Computed values

We ran r2SCAN+rVV10 on Pb$_{15}$Mn$_{2}$Se$_{3}$ in R$\bar{3}$m and found that its V/N is 28.0 Å^3/atom.